Simulation summary

[DFT-PBEsol] intermetallic Mg₆Y₂Zr in P6/mmm: elastic constant C33 = 77.45 GPa, elastic constant C44 = 18.94 GPa, Poisson's ratio (Hill average) = 0.249, longitudinal speed of sound in a polycrystal = 5.108 km/s, transverse speed of sound in a polycrystal = 2.955 km/s, elastic Debye temperature = 338.7 K
[r2SCAN+D3(BJ)-ATM] SnPtS₂Se₂, neutral missing Sn atom (VSn) in a sheet, simulation box of 36 atoms (remark: doubtful): ionization potential = 5.49 eV
[DFT-r2SCAN] intermetallic Zr₄FeGa in P4/mcc, neutral interstitial Ga (Gaᵢ), simulation box of 24 atoms: density of states within about 0.4 eV of the Fermi level = 1.003 states/eV per atom
[r2SCAN+D3(BJ)-ATM] barium magnesium fluoride (Ba₂MgF₆) in P3̄m1, neutral interstitial O (Oᵢ), simulation box of 27 atoms: calculated widest gap near the Fermi level = 4.623 eV, calculated gap between filled and empty levels = 4.623 eV